Simulation summary

| formula | space group | theory | result |
|---|---|---|---|
| MnCoRh4Ga2 | P4/mmm | r2SCAN + SOC | orbital moments (spins along c, Mn) 0.019 μB; orbital moments (spins along c, Co) 0.094 μB; orbital moments (spins along c, Rh) 0.021 μB; orbital moments (spins along a, Mn) 0.021 μB; orbital moments (spins along a, Co) 0.094 μB; orbital moments (spins along a, Rh) 0.017 μB |
| ZnGa2TeSe3 | P1, triclinic | r2SCAN+rVV10 | rms displacement at 298 K (Te, a) 0.099 Å; rms displacement at 298 K (Te, b) 0.100 Å; rms displacement at 298 K (Te, c) 0.104 Å; rms displacement at 298 K (Se, a) 0.102 Å; rms displacement at 298 K (Se, b) 0.102 Å; rms displacement at 298 K (Se, c) 0.097 Å |
| R-3m Sr3V2O8(0001) on P4/nmm Bi2OS2(001) | - | r2SCAN+rVV10 with HSE06 band edges | valence offset (film less substrate) -0.95 eV; conduction offset (film less substrate) 3.62 eV |
| Li3VO4·6H2O | R3 | r²SCAN | rms displacement at 298 K (H, c) 0.171 Å; rms displacement at 298 K (H, perpendicular to c) 0.170 Å |